Calculated properties

With hybrid DFT (HSE06), we obtain for neutral Va_Sb (next to 8 Ti and 2 V) in Ti₁₀VSb₅ (C2) (calculated in a cell of 32 atoms) (remark: doubtful: the average over energy may be far from the value at the Fermi level itself, and can even change the other way) an electronic density of states near the Fermi level (within about 0.4 eV) of 0.625 states/eV per atom.
Calculations on Fe_Co in MgLa₂CoC (P4/mmm) (1/6 substitution) with hybrid DFT (HSE06) yield an electronic density of states near the Fermi level (within about 0.4 eV) of 0.487 states/eV per atom.